- (0001) face of β-Si$_3$N$_4$ with 6.0 × 10¹⁴ OH/cm² and 6.0 × 10¹⁴ NH/cm², one impact of a neutral 50 eV Ar atom, incident along the normal, aimed at a point 0.1 Å from the highest Si atom, on a line that passes 0.96 Å from O 1.2 Å above the top and 1.84 Å from H 1.1 Å above the top, slab at 0 K, at the moment of the greatest force on the projectile: PBEsol on r2SCAN geometries (remark: not checked against measurements; one trajectory, not a mean) potential energy with respect to the substrate at rest and the projectile at infinite separation 20.56 eV
- Al$_2$SbAs (P$\bar{4}$m2), sodium interstitial, ordered compound, μ$_i$ set to the pure elements: rev-vdW-DF2 with HSE06 band edges (remark: a lower state may be missing; not checked against measurements) defect formation enthalpy with the Fermi energy at midgap 0.27 eV, favored charge state for the Fermi level at the gap center 1 e
- a 3-atom Mo cluster on bare GaAs(110), lowest form found, including any reaction with the surface: r2SCAN+rVV10 (remark: this method missed its lab check; may include a change of the surface itself; an atom lies within the surface; it reacts with the surface, and a lower structure may well be missing) per-atom dissociation energy of the supported cluster into isolated adatoms 0.91 eV
- α-cristobalite SiO2(101) with 2.4 OSiMe3 and 2.4 OH per nm², O atom (in C5H5F3O2; bonded to C, and to Si of the surface; accepting an H bond from O) of reacted trifluoroacetylacetone (enol) (turned into C6H8F3O2 (with CH3 from the slab, on Si)), coverage 0.61 per nm²: r2SCAN+rVV10 (remark: one of several forms of this termination; other products may be lower) bond distance R(O–C) 1.44 Å, adsorbate–surface O–Si bond length 1.66 Å, H-bond distance as acceptor, measured to the H on the donor O 2.05 Å, vertical offset Δz from the highest non-H atom of the pre-adsorption surface -0.5 Å
- h-boron nitride (P6$_3$/mmc), substitutional silicon on the boron site next to substitutional oxygen on the nitrogen site, at the measured lattice, charge +1, spin 1/2, about Cs symmetry, nucleus: N with 2 B at 1.43 to 1.44 Å and 1 Si at 1.68 Å, 1.68 Å from the atom with the most spin, mean of 2 alike: DFT-HSE06 ¹⁴N isotropic hyperfine coupling constant 18.2 MHz, nitrogen-14 anisotropic hyperfine parameter (A∥ − a)/2 3.78 MHz, e²Qq/h (¹⁴N) -1.30 MHz, nuclear quadrupole coupling asymmetry η 0.30, spin-up minus spin-down electron count in the atom's Voronoi cell 0.065 electrons, spin-up minus spin-down s occupation in the atom's PAW sphere 0.007 electrons
- glassy Si$_2$N$_2$O, reaction Si-O + CH3OH → Si-OCH3 + H-O of one molecule with one Si-O bond, for one 1.63 Å Si–O bond selected for low transition-state energy, attacked Si coordinated by 3 O and 1 N, leaving O by 2 Si, Si–O–Si angle 122°: PBE0-D3(BJ) on r2SCAN+rVV10 geometries (remark: not checked against measurements; a learned potential made the glass) initial-state energy (molecule next to the bond) referenced to the free gas and the bare glass -0.65 eV
- amorphous InGaZnO4, reaction Ga-O + NH3 → Ga-NH2 + H-O of one molecule with one Ga-O bond, at one 1.84 Å bond picked as typical, with the attacked Ga bonded to 4 O, and the leaving O to 2 Ga and 1 Zn at angles of 115° and 122° to the bond, at the transition state: r2SCAN+rVV10 (remark: a learned potential made the glass; other bonds change too; the attacked bond doesn't fully break) Bader charge on the attacked Ga atom 1.91 e, leaving O Bader charge -1.30 e, partial charge (Bader) on the molecule's N -1.38 e, transferred-H Bader charge 0.57 e
- hydroxylated wurtzite ZnO(0001) (5.6 bridging OH/nm²), surface Zn atom (bonded to 4 O; 1.3 Å below the adsorbate-free surface's top heavy atom; one of 3 alike) beside the adsorbed product of the step O-H* + InEt3 → O-InEt2* + C2H6, adsorption density 0.92 nm⁻²: PBEsol ΔSCF on r2SCAN+rVV10 geometries (remark: its lab check passed, but had no case like this; the slab has an unscreened polarization field; the slab's own field lowers the top's lines by roughly 0.2 eV against the substrate's; the product may have lower forms) zinc 2p3/2 core-electron binding energy shift (ΔCEBE) from the same level in the substrate 0.48 eV
- gallium nitride (GaN), substitutional calcium on the gallium site next to substitutional boron on the gallium site, charge -1, Cs symmetry, local vibrational mode: the 2nd highest of 8 found about its light atoms: DFT-r2SCAN (remark: the structure may be metastable in r2SCAN) kinetic energy distribution (KED) fraction for the B atom in the defect 0.65, KE(N)/KE(mode) for N at 1.56 Å from defect B (higher ratio of 2 such atoms) 0.11, fractional contribution to the mode's kinetic energy from the smaller contributor of 2 nitrogen atoms 1.56 Å from the defect's boron 0.11, modal KE fraction (N neighbour, 1.46 Å from defect B) 0.06, angle between the c axis and the displacement of the defect B atom 90 deg
- AlN (hexagonal, P63mc) with 2.78% Se occupancy on the N site (1.3×10²¹ cm⁻³), periodic array of neutral dopants, undoped r2SCAN lattice, site symmetry m, no SOC: TASK on r2SCAN geometries (remark: not checked against measurements) total magnetization per dopant atom 1 μ_B, atom-resolved magnetic moment M(Se) 0.00 μ_B, magnetic moment on the neighbours of Se 0.14 μ_B
- B-substituted Si dangling bond back-bonded to two C and one N near the interface between nitrided SiO2 and 4H-SiC(11-20), 0.7 Å into the 4H-SiC from interface 1: DFT-r2SCAN (remark: one site in one model; one charge is only metastable; the same calculation in HSE06 missed its lab check) position of the 0/-1 charge transition level relative to the valence-band maximum of 4H-SiC 2.96 eV, position of the -1/-2 charge transition level relative to the valence-band maximum of 4H-SiC 3.44 eV
- aqueous-phase scission of the germanium–silicon bond in GeH$_2$F-SiH$_3$ (a molecular model for SiGe) by the F⁻ ion, explicit solvation by 3 further H2O, 1 mol dm⁻³ etchant, associative mechanism as an alternative to the lowest route found: DLPNO-CCSD(T)/CBS//B3LYP-D4 plus ωB97M-V/SMD solvation (remark: this method missed its lab check; rough, as a constrained structure stands in for a saddle; ωB97M-V's barriers for Ge and SiGe are far above those from measured etch rates) Gibbs energy of activation at 25 °C taken as the largest increase from the reactants or any preceding minimum 159.1 kJ mol⁻¹